Computed values

At the GGA-PBEsol level, Fe5Al3 [Cmmm] shows a maximum first-shell Fe–neighbour separation r_max of 2.929 Å.

At the GGA-PBEsol level, TiMnFePt [Pmmm] shows a maximum first-shell Fe–neighbour separation r_max of 2.787 Å.

According to GGA-PBEsol, Ti2FeCo2 [Immm] (under uniaxial strain of -1% in the [001] direction) has a maximum first-shell Fe–neighbour separation r_max of 2.306 Å and an average strain perpendicular to the loading direction of 0.291 %.

According to r²SCAN, MnFe5Pd2 [Pmmm] has a maximum first-shell Fe–neighbour separation r_max of 3.235 Å.